We ran DFT-r2SCAN on CmHTe in P6̄m2, No. 187 and found that its effective mass of conduction electrons within the a–b plane is 0.41 m_e and its electron effective mass m_e* along the c direction is 1.1 m_e. When In₂MgTe₄ in I4̄, No. 82 is calculated with r2SCAN+rVV10, the effective mass of conduction electrons within the a–b plane is 0.19 m_e and the electron effective mass m_e* along the c direction is 0.28 m_e. When BiFeO₅As in P1̄, No. 2 is calculated with r2SCAN+U, the electron mass 5° off the a-axis is 0.80 m_e, the electron effective mass at 11° from the normal to the ac plane is 1.1 m_e and the effective electron mass at 13° to the ab-plane normal is 3.2 m_e. When FeGeO₃ in C2/c, No. 15 is calculated with r2SCAN+U, the effective electron mass at 29° to the ab-plane normal is 0.36 m_e and the effective mass of electrons in the plane perpendicular to that direction is 0.39 m_e.